When dissociative electron attachment to gas-phase AlCl3(PH3) yielding Cl⁻ and AlCl2(PH3) is calculated with CCSD(T)//ωB97X-D3(BJ) (remark: not checked against measurements), the thermochemical threshold energy at 0 K is 1.69 eV. When the gas-phase DEA reaction SeOBr2 + e⁻ → SeBr2⁻ + O is calculated with r2SCAN-D4//ωB97X-D3(BJ) (remark: not checked against measurements), the thermochemical threshold energy at 0 K is 1.19 eV. When the process NbOBr(g) + e⁻ → NbO(g) + Br⁺(g) + 2e⁻ is calculated with ωB97M-V//ωB97X-D3(BJ) (remark: not checked against measurements), the thermochemical threshold energy at 0 K is 15.58 eV. We ran PBE0-D3(BJ)//ωB97X-D3(BJ) on the process CH2(SiH3)2(g) + e⁻ → SiH3CHSiH3(g) + H⁺(g) + 2e⁻ (parent molecule: 1,3-disilapropane) (remark: not checked against measurements) and found that its thermochemical threshold energy at 0 K is 17.70 eV. When the gas-phase dissociative ionization e⁻ + BH3(OH2) → BH2(OH2)⁺ + H + 2 e⁻ is calculated with r2SCAN-D4//ωB97X-D3(BJ) (remark: not checked against measurements), the thermochemical threshold energy at 0 K is 9.99 eV. When dissociative electron attachment to gas-phase CF3CF2CH3 yielding F⁻ and CH3CF2CF2 (parent molecule: 1,1,1,2,2-pentafluoropropane) is calculated with ωB97M-V//ωB97X-D3(BJ) (remark: not checked against measurements), the thermochemical threshold energy at 0 K is 2.09 eV. We ran B2GP-PLYP-D3(BJ)//ωB97X-D3(BJ) on the gas-phase dissociative electron attachment e⁻ + RhCp(CO)(CNMe) → RhCp(CNMe)⁻ + CO (CNMe: methyl isocyanide) (remark: not checked against measurements; spin-contaminated) and found that its thermochemical threshold energy at 0 K is 1.55 eV. When the gas-phase ion-pair formation e⁻ + InMe(Me-amd) → In(Me-amd)⁺ + CH3⁻ + e⁻ (Me-amd: N,N'-dimethylacetamidinato) is calculated with PBE0-D3(BJ)//ωB97X-D3(BJ) (remark: not checked against measurements), the thermochemical threshold energy at 0 K is 7.87 eV. We ran r2SCAN-D4//ωB97X-D3(BJ) on the gas-phase dissociative electron attachment e⁻ + Si(O)Me2 → SiMe2 + O⁻ (remark: not checked against measurements) and found that its thermochemical threshold energy at 0 K is 5.26 eV. When the gas-phase dissociative electron attachment e⁻ + SiCl3(NEt2) → SiCl2(NEt2)⁻ + Cl is calculated with ωB97M-V//ωB97X-D3(BJ) (remark: not checked against measurements), the thermochemical threshold energy at 0 K is 2.44 eV. When dissociative electron attachment to gas-phase TiCl2Br yielding Br⁻ and TiCl2 is calculated with CCSD(T)//ωB97X-D3(BJ) (remark: not checked against measurements), the thermochemical threshold energy at 0 K is 0.62 eV. We ran CCSD(T)//ωB97X-D3(BJ) on the gas-phase dissociative electron attachment e⁻ + CuCp → Cu⁻ + Cp (remark: not checked against measurements) and found that its thermochemical threshold energy at 0 K is 1.40 eV.